| crystal | symmetry | system | theory | remark | result |
|---|---|---|---|---|---|
| clean (111) surface of rhodium | - | loss peak (mostly the antisymmetric B-F stretch of F bonded to B) in the infrared difference spectrum (after less before, reacting groups only, field normal to the surface, 20 cm-1 line width) of the step F* + BF2* → BF3 (earlier: BF3 dissociates at its bond to F), cell area 1.0 nm² | r2SCAN+rVV10 | such values missed their lab check in r2SCAN+rVV10; the product may have lower forms | harmonic frequency ω 1183 1/cm |
| corundum (Al2O3) | - | Mg-Cu pair (Mg_{Al}–Cu_{i}), charge -1, spin 1/2, about C3 symmetry, nucleus: Mg with 6 O at 1.91 to 2.20 Å, part of the defect, 2.48 Å from the atom with the most spin | DD-PBE0 on HSE06 geometries | this charge is never the stable one | ²⁵Mg NQCC 13.1 MHz; Voronoi spin population of the atom 0.000 electrons |
| AlN in the flat-layer P6_3/mmc-type hexagonal structure (planarity imposed), cation sites 6.25% occupied by Hf and 2.08% vacant for charge neutrality | - | in-plane cell vectors of the wurtzite phase's (0001) plane scaled by +3% biaxial strain, one special quasi-random Al44Hf3N48 cell | r2SCAN+rVV10 | the same calculation in HSE06 missed its lab check | computed electronic band gap (counting any defect levels) 3.3 eV |
| In–As bond cleavage in In(OH)2(H2O)-AsH2 (a cluster model of InAs) by OH⁻ in aqueous solution | - | microsolvated by 6 additional H2O, c(etchant) = 1 mol/L, bond hydrolysis | LC-ωPBE-D3(BJ)/SMD//B3LYP-D4 | this method missed its lab check; includes the metal's uptake of water; the metal may hold too few waters | complexation free energy at 25 °C (reactant complex minus separated reactants) -45.1 kJ/mol; ΔG_rel of the first saddle point vs. separated reactants, In-As bond breaking, 25 °C 55.2 kJ/mol; Gibbs energy of the intermediate relative to the separated reactants, with the bond broken and no new group other than water on the metal, 25 °C 43.3 kJ/mol; G(TS2) − G(separated reactants) for H transfer at 25 °C 52.4 kJ/mol; Gibbs free energy of the product complex relative to the separated reactants at 25 °C -7.3 kJ/mol |
| hydrogenated a-Si containing 10 atomic percent hydrogen (represented by H12Si108) | - | reaction Si-H + NH3 → Si-NH2 + H2 of one molecule with one Si-H bond, at one representative 1.5 Å bond, attacked Si with bond lengths Si–H 1.50 Å and Si–Si 2.35, 2.36 and 2.36 Å, leaving H bonded to 1 Si | transition-state theory on r2SCAN+rVV10 | not checked against measurements; a learned potential made the glass; some cells of the glass have a lower form; may be several orders of magnitude too high; the highest of 2 saddles; no tunnelling or back reaction | log10 per-bond rate (s⁻¹, equilibrated with 1 bar of gas, 25 °C) -20.6 |
| Si monovacancy near the interface between Al2O3 and Si(001) | - | Al2O3/Si(001) interface 1 at the upper face of the Si, 4.6 Å deep in Si, site with Si coordination number 4 | HSE | one site in one model; a metastable level; a nearby site is lower; a lower state of another sort isn't counted; includes a wider rearrangement of the stack; not converged with the cell's size; this method missed its lab check | (0/-1) charge transition level above the Si VBM 1.08 eV; thermodynamic transition level (0/-1), energy below the conduction band minimum of Si 0.05 eV; ε(0/-1) − E_VBM, a-Al2O3 3.28 eV; (0/-1) charge transition level below the CBM of amorphous Al2O3 2.16 eV |
| hydroxyl-covered MgO(111) with a starting bridging OH coverage of 13.1 nm⁻², after ligand exchange of 9.8 OH per nm² for Cl | - | 0.92 nm² surface cell | r2SCAN+rVV10 | a rebuilt layer, which a real surface needn't reach; from a provisional projection | pre-modification ⟨ICOHP(Mg–O)⟩ over unbroken backbonds of outward-displaced surface Mg coordinated by 3 added Cl -1.52 eV; post-modification average ICOHP of the intact back-bonds to O from a raised surface Mg coordinated to 3 added Cl -1.48 eV |
| baddeleyite (ZrO2) | - | Ca-Cl pair (CaZr–ClO), charge -2, spin 1/2, on the O site with 3 Zr at a mean 2.09 Å, about C1 symmetry, nucleus: Ca with 6 O at 2.21 to 2.45 Å and 1 Cl at 2.66 Å, part of the defect, 3.63 Å from the atom with the most spin | DD-PBE0 on HSE06 geometries | the isotropic part lacks core polarization | isotropic ⁴³Ca hyperfine coupling a 0.16 MHz; anisotropic ⁴³Ca hyperfine constant b (A∥ = a + 2b) 0.05 MHz |
| Co on the Ru site at the coincidence interface between RuAl(110) and N-terminated TiN(111) | - | 1 solute per 1.64 nm², 13:21 surface unit cell match, twist angle 11.3°, TiN strain 1.7% and -1.2% | GGA-PBEsol | the same calculation in r2SCAN missed its lab check; an idealized interface, with no sites tried inside the TiN | Rice-Wang strengthening energy per solute atom (positive = strengthening, negative = embrittling), solute remaining on the TiN surface 0.44 eV |
| cyclo[C(CH2CH3)(SiI)CHCHCHCH]* → EtCp* + SiI* on Co/Si-terminated CoSi2(110) | - | - | harmonic transition-state theory on optB88-vdW//rev-vdW-DF2 | the same calculation in rev-vdW-DF2 missed its lab check on barriers; the barrier may be too low, as DFT didn't follow the whole path | log10 of the forward rate constant in s⁻¹ at 200 °C 5.5; log10 of the forward rate constant in s⁻¹ at 300 °C 6.9; log10 of the forward rate constant in s⁻¹ at 400 °C 7.9; log10 of the reverse rate coefficient in s⁻¹ per surface site at 300 °C, for unit coverages of the reacting species 4.8 |
| net reaction Ti(C6H6)2(g) + 2SiHCl3(g) + 20H2(g) = TiSi2(s) + 12CH4(g) + 6HCl(g) | - | - | ωB97M(2) with measured sublimation enthalpies and rev-vdW-DF2's formation energy of the solid | the same calculation in ωB97M-V missed its lab check | enthalpy of reaction at 298 K -8.89 eV |
| amorphous SiO2 slab bearing 4.1 OH per square nanometer of surface | - | band of the twist of CH2 bonded to C and O (one mode per cell) at the reacting site after the step O-H* + SiMe3(OEt) → O-SiMe2(OEt)* + CH4, cell area 1.5 nm² | r2SCAN+rVV10 | such values missed their lab check in r2SCAN+rVV10; one small patch, and a learned potential made the glass; the product may have lower forms | harmonic frequency ω 1309 1/cm |
| tungsten at the Σ17 (410)[001] symmetric tilt boundary in face-centered cubic copper | - | A = 0.79 nm² per solute | r²SCAN | only its sign was checked against measurements | Rice-Wang embrittlement energy per solute atom, signed negative for embrittlers and positive for cohesion enhancers, solute at its lowest-energy site on either fracture surface 0.28 eV; change in work of separation per unit area (solute at its most stable site on either fracture surface) 0.06 J/m² |
| Ni(PF3)4(ads) → Ni(PF3)3(ads) + PF3(ads) on NiAl(100) with Al termination | - | - | rev-vdW-DF2 | this method puts whole depositions too far uphill | ΔrE for separately adsorbed species -3.14 eV |
| Ti3Ba4O10 | Fmm2 | - | r2SCAN+rVV10 with PBEsol's Born charges and ε∞ | this method missed its lab check; functionals disagree over twofold along one direction; the cell is polar, so this may be a frozen ferroelectric's response | static dielectric constant ε0 (at 0 K) 45 |
| a-Ga2O3 | - | O atom (bonded to 3 Ga; 3.93 Å from the defect) at interstitial H (charge -1; as a hydroxyl; nearest metals Ga at 2.3 Å, Ga at 2.3 Å, Ga at 2.4 Å, Ga at 2.5 Å and Ga at 2.9 Å) | r²SCAN | such values missed their lab check; a learned potential made the glass; metals trap two of the electrons; includes a lasting rearrangement of the glass | ¹⁷O QCC (C_Q) 5.71 MHz; quadrupolar asymmetry parameter ηQ 0.43 |
| clean Si0.25Ge0.75(001)-2×1 | - | band of the wag of PH2 bonded to Si (one mode per cell) at the reacting site after the step PH3(g) → PH2* + H* (at the two atoms of one dimer (bare Si and bare Si)), cell area 2.5 nm² | GGA-PBEsol | not checked against measurements; the product may have lower forms; rough, from few k-points | total in-plane IR intensity per cell (both components added) 110 km/mol |
| homonuclear pair of neutral lutetium atoms in isolation | - | lowest electronic state found, unrestricted calculation | scalar-relativistic r2SCAN | - | spin-squared expectation value ⟨S²⟩ at 0.4 Å 2.02; spin-squared expectation value ⟨S²⟩ at 0.45 Å 2.01; spin-squared expectation value ⟨S²⟩ at 0.5 Å 2.02; spin-squared expectation value ⟨S²⟩ at 0.6 Å 0.00; spin-squared expectation value ⟨S²⟩ at 0.7 Å 2.01; spin-squared expectation value ⟨S²⟩ at 0.8 Å 2.01 |
| clean TiN(100) surface | - | one impact of a neutral 50 eV Ar atom, normal incidence, aimed 0.1 Å from the center of the widest gap in the top layer, impact parameters 1.40 and 1.58 Å to two top-layer N atoms, slab temperature 0 K, depth measured from the topmost host atom (negative above it) | r2SCAN molecular dynamics | one trajectory, not a mean | kinetic energy (KE) of the substrate atoms at a simulation time of 438.8 fs 9.38 eV |
| decomposition of (CH3)3CN* to CH3C(CH2)(CH3)N* + H* over silicon-terminated tetragonal MoSi2(112) with preadsorbed nitrogen (7.3 atoms/nm²) | - | surface cell area 1.24 nm² | optB88-vdW//rev-vdW-DF2 | the same calculation in rev-vdW-DF2 missed its lab check on clean surfaces' barriers; the surface itself rearranges; an adsorbed state may be short-lived; the layer has a lower arrangement that the search missed; may include a further rebuilding of the surface | activation energy from the adsorbed reactant 1.82 eV |
| tetragonal (P42/nmc) ZrO2 with La on 6.25% of the cation sites and compensating vacancies on 1.56% of the O sites | - | clamped to the polar phase's (111) plane at -1% biaxial strain, in its own lowest orientation, one quasi-random Zr30La2O63 cell | r²SCAN | the same calculation in r2SCAN+rVV10 missed its lab check; the tetragonal cell has distorted in this method | energy referenced to the polar Pca21 film -3.9 meV per formula unit |
| HfZrO4 | Pc | Y on Zr's site next to a vacancy of O, polar orthorhombic phase, Hf and Zr in alternate (001) planes, charge +2, spin 1/2, on the O site with 1 Hf and 2 Zr at a mean 2.11 Å, about C1 symmetry, nucleus: Zr with 7 O at 2.02 to 2.27 Å, 3.07 Å from the atom with the most spin | HSE | the isotropic part lacks core polarization | anisotropic component (A∥ − A_iso)/2 of the ⁹¹Zr hyperfine tensor -0.27 MHz |
| (Ca, Sn)-codoped w-AlN with Ca on 4.17% and Sn on 4.17% of cation sites | - | 0 GPa, one Al44Ca2Sn2N48 quasirandom supercell, spatially uniform +P to −P switching through P6_3/mmc | r²SCAN | not checked against measurements | barrier height for polarization switching 245.2 meV per formula unit; ΔE between final and initial polarization states, E_final − E_initial, with dopants kept on their original sites 3.9 meV per formula unit; switched charge density along c divided by two (Ps) 130.6 μC cm⁻² |
| C | Fd-3m | Be on C's site next to O on C's site, charge +1, spin 1/2, about Cs symmetry, nucleus: C with 3 C at 1.50 to 1.53 Å and 1 Be at 1.63 Å, 2.71 Å from the atom with the most spin, mean of 2 alike | r2SCAN on HSE06 geometries | - | Voronoi spin population of the atom 0.058 electrons |
| non-crystalline In–Ga–Zn oxide with [In]:[Ga]:[Zn] = 2:1:3 | - | O atom (neighbours Zn at 1.87 Å (which has 3 O), In at 2.17 Å (6 O), In at 2.20 Å (5 O), In at 2.25 Å (5 O); 2.56 Å from the defect) at an O vacancy (charge +2; the missing O was bonded to 2 In, 1 Ga and 1 Zn; nearest metals In at 2.4 Å, In at 2.5 Å, Zn at 2.6 Å, Ga at 2.8 Å and Zn at 2.9 Å), convolved with a 1 eV broadening function, energies calibrated on the observed peak of ZnO | r2SCAN with a full core hole | not checked against measurements; a learned potential made the glass | O K-edge XAS peak cross-section (1st of 3 peaks) 1.37 Mb; absolute height of the 2nd of 3 peaks in the oxygen K-edge absorption spectrum 0.63 Mb; σ_peak (O K-edge XAS, peak 3 of 3) 0.54 Mb |
| AlOs | Pm-3m | Sn at the Al position (SnAl), Δμi ≤ 0 and vacancy E_f ≥ 0 as the only bounds on the rich limits, no limits from other compounds | RPBE on r2SCAN geometries | not checked against measurements | Sn impurity formation energy in the Os-rich limit, referenced to bulk Sn 1.22 eV; Sn impurity formation energy in the Al-rich limit, referenced to bulk Sn 1.95 eV |
| bare RuO2(110) | - | ordered monolayer of the sulfonic acid C4H10O3S (R-SO3H → RSO3* + H*, R = butyl, H* on a surface anion), 3.4 molecules per nm², 2 per cell | BEEF-vdW on rev-vdW-DF2 geometries | this kind of calculation missed its lab check; r2SCAN+rVV10's magnetism here may be an artefact; such changes were mostly too negative; without spin, though the layer may be magnetic | overlayer-induced change in work function ΔW 0.15 eV |
| the aqueous cleavage of the Ge-Si bond of Ge(SiH3)3-SiH3 (a cluster model of SiGe) by F⁻ with NH4⁺ | - | 3 further explicit waters, etchant at 1 mol/L, its parts already together, direct path with no adduct | PBE0-D3(BJ)/SMD//B3LYP-D4 | this method missed its lab check; the change with temperature is unreliable; a lower path may exist; ωB97M-V's barriers for Ge and SiGe are far above those from measured etch rates | log₁₀(k_TST/s⁻¹) per bond (80 °C, [preassociated etchant] = 1 M) -17.9 |
| adsorbed V monomer on the p(2×2) buckled-dimer phase of clean Si(100) | - | - | GGA-PBEsol | the same calculation in r2SCAN+rVV10 missed its lab check on metal adatoms; the adatom is metastable, as it's lower once it enters or rearranges the surface; it lies within the top layers, so is no ordinary adatom; functionals disagree on its spin | adatom binding energy relative to the free atom (negative = bound) -5.376 eV |
| SnSSe stacked AbC AcB on a PtSe2 layer, its Se side down and S side up (Se-Sn-S) | - | stacking listed bottom to top, anions in uppercase, layers strained to a common in-plane lattice constant | HSE06-D3(BJ) on r2SCAN+rVV10 geometries | not checked against measurements | dipole potential step (upper vacuum relative to lower vacuum) -148.4 mV |
| BaTiO3 in the perovskite structure with 4 Na and 4 Nb substituting for Ba and Ti, respectively, per 8 f.u. | - | quasi-random site occupation (one cell), zero-stress geometry | HSE06 on r2SCAN+rVV10 geometries | not checked against measurements | energy with respect to 0.5 BaTiO3 + 0.5 NaNbO3 in their perovskite phases 95.9 meV per formula unit |
| second transition state in the aqueous cleavage of the Ge-O bond of Ge(OH)3-OSiH3 (a cluster model of SiGe's oxide) by F⁻ | - | 2 further explicit waters, etchant at 1 mol/L, associative path; at this point: Ge-O breaks | B3LYP-D4/C-PCM | - | d(Ge–O) for the bond to the leaving group 2.733 angstrom; magnitude of the imaginary wavenumber 94 1/cm |